{"formula": "InScSTe2", "case": "sheet, +2% biaxial strain in its plane", "xc": "PET-OMat-S (machine-learned potential)", "energy relative to the unstrained cell [meV/atom]": 5.882, "mean in-plane stress, positive in tension [N/m]": 1.609}